Li4BaSb2 in R-3m | TASK | m<sub>e</sub>*: 0.42 mₑ
AcCs<sub>2</sub>LaS<sub>3</sub>Se in Pm, No. 6 | GGA-PBEsol (remark: doubtful) | m<sub>e</sub>*: 0.55 mₑ
CuLaS<sub>3</sub>Sn in Ama2, No. 40 | r2SCAN meta-GGA | m<sub>e</sub>*: 1.18 mₑ
Cs<sub>2</sub>GaH<sub>4</sub>In in Amm2, No. 38 | TASK | m<sub>e</sub>*: 0.17 mₑ
Ba<sub>3</sub>CaClSbTe<sub>2</sub> in Immm, No. 71 | AM05 | m<sub>e</sub>*: 0.32 mₑ
AgLiHgSiTe4 in I-4 | PBEsol+D3(BJ) | m<sub>e</sub>*: 0.10 mₑ
O<sub>2</sub>SSc<sub>2</sub> in Immm, No. 71 | BLYP (remark: doubtful) | m<sub>e</sub>*: 0.76 mₑ
SrCaCl4 in Cmmm | GGA-PBEsol | m<sub>e</sub>*: 0.52 mₑ
Lu4 N2 S1 Se1 Te1 in #8 | vdW-DF-C09 | m<sub>e</sub>*: 0.50 mₑ
MgPbS<sub>4</sub>Sr<sub>2</sub> in P2/m, No. 10 | r2SCAN meta-GGA | m<sub>e</sub>*: 0.38 mₑ
SrTiF6 in R-3m | r2SCAN meta-GGA | m<sub>e</sub>*: 5.05 mₑ
Sn3S4Se2 in C2/m | r2SCAN+rVV10 (remark: doubtful) | m<sub>e</sub>*: 0.40 mₑ
NaSnI3 in Cmc21 | rVV10 | m<sub>e</sub>*: 0.44 mₑ
Cd<sub>2</sub>MgS<sub>5</sub>Zn<sub>2</sub> in Imm2, No. 44 | r2SCAN meta-GGA | m<sub>e</sub>*: 0.21 mₑ
B<sub>2</sub>CaO<sub>6</sub>Sr<sub>2</sub> in C2/m, No. 12 | r2SCAN+D4 | m<sub>e</sub>*: 0.60 mₑ
Li2TlAsBr6 in R-3 | r2SCAN meta-GGA | m<sub>e</sub>*: 0.66 mₑ
Ag<sub>3</sub>NaS<sub>4</sub>Ti in P-43m, No. 215 | TASK | m<sub>e</sub>*: 2.41 mₑ
AlCa<sub>2</sub>O<sub>6</sub>Ta in Fm-3m, No. 225 | revTPSS | m<sub>e</sub>*: 0.76 mₑ
BeHgGe2P4 in I-4 | DFT-LDA | m<sub>e</sub>*: 0.27 mₑ
As<sub>8</sub>MgSn<sub>4</sub>Zn<sub>3</sub> in P1, No. 1 | r2SCAN meta-GGA | m<sub>e</sub>*: 0.04 mₑ
GeMg<sub>4</sub>O<sub>8</sub>Sn in F-43m, No. 216 | r2SCAN meta-GGA | m<sub>e</sub>*: 0.33 mₑ
As<sub>2</sub>STe<sub>2</sub> in R-3m, No. 166 | rev-vdW-DF2 | m<sub>e</sub>*: 0.08 mₑ
CaMgS<sub>2</sub> in P4/mmm, No. 123 | r2SCAN meta-GGA | m<sub>e</sub>*: 0.35 mₑ
Br<sub>2</sub>Cl<sub>4</sub>Rb<sub>2</sub>Sn in I4/mmm, No. 139 | HSE06 hybrid DFT | m<sub>e</sub>*: 0.45 mₑ